Simulation summary

NV⁻ in diamond ([¹³C] = 0.8%) by PBE (216 sites) and PyCCE => contact coupling a of ¹³C at C1 119 MHz, nuclear memories per centre 0.281, Ramsey time T2* 2.29 µs, Hahn-echo time T2 1.22 ms